DFT results

p(2×1)-O/Mo(110) (0.5 ML, threefold hollow), Cl atom (in BCl2; bonded to B, and to Mo of the surface) of reacted BCl3 (split into BCl2 (on Mo and O) and Cl (on Mo)), 0.89 nm⁻² coverage | r2SCAN ΔSCF on r2SCAN+rVV10 geometries (remark: its lab check passed, but had no case like this; other products may be lower) | Cl 2p3/2 XPS peak position on a Fermi-referenced binding-energy scale calibrated with one measured line 200.24 eV
Si(100)-(2×1), with one NH2 and one H on each dimer, and every NH2 on the same side of the row, Cl atom (bonded to Si of the surface) of reacted Cl2 (split into Cl (on Si) and Cl (with no bond to the surface)), coverage 0.85 per nm² | r2SCAN ΔSCF on r2SCAN+rVV10 geometries (remark: other products may be lower) | Cl 2p3/2 BE (vs. E_vac of the adsorbate-free surface, one-point calibration to experiment) 203.39 eV